Calculated properties

Calculations on Pt4RuIrNi2Si8 (space group Cm, No. 8) with LDA (remark: doubtful: it includes the strain energy of another functional's geometry) yield a formation energy referenced to the Pm phases of Pt2IrNiSi4 and Pt2RuNiSi4 of 0.458 meV per atom.